First-principles data

Q: What does r²SCAN give for the (0 1 1) facet of InGa3Se5 (P1)?
A: The surface energy is 0.30 J/m2.

Q: What does r²SCAN+rVV10 give for the (10-14) facet of alpha-gallium(III) fluoride?
A: The surface energy is 1.10 J/m2.